1. SmNiP [P63/mmc]: DFT-r2SCAN shear modulus 62.2 GPa, elastic modulus 161 GPa, ν 0.29, density 7.52 g/cm³, bulk modulus 125 GPa, universal anisotropy 0.22
2. Ga₄Pd₃MgLa₂ [P4̄m2, no. 115]: DFT-r2SCAN CIE 1976 lightness 79, a* coordinate in CIELAB color space 2, b* coordinate in CIELAB colour space 6, metric chroma C*ab 6
3. Zn₃AuY [P2₁/m, no. 11]: DFT-r2SCAN Re(ε) at 633 nm -10, imaginary dielectric function ε2(633 nm) 22
4. C₄H₆CoO₆ [P2₁/c, no. 14]: DFT-HSE06 theoretical band-gap energy 4.76 eV
5. La₈GeBi₃Te₄ [R3̄m, no. 166]: r2SCAN+rVV10 N_5s(EF) of Te in states/(eV·Te atom) 0.003, N_5p(EF) of Te in states/(eV·Te atom) 0.064
6. InTeCl [P21/c]: r2SCAN+rVV10 per-atom electron population of the occupied In(5s) states 1.1, barycentre of the filled part of the In 5s band referenced to the valence band edge Ev -5.42 eV, per-atom electron population of the occupied In(5p) states 1.6, per-atom electron population of the occupied Te(5s) states 1.7, barycentre of the filled part of the Te 5s band referenced to the valence band edge Ev -10.25 eV, per-atom electron population of the occupied Te(5p) states 4.2
7. Ni₂Mg₅Y₄ [P2/m, no. 10]: DFT-r2SCAN bulk modulus B0 46 GPa
8. C₃₈H₃₂Cl₄Si₂ [P1̄, no. 2]: r2SCAN+rVV10 average Bader volume per Si atom 4.5 Å3, average Bader volume per C atom 11.1 Å3, average Bader volume per H atom 7.1 Å3, average Bader volume per Cl atom 31.3 Å3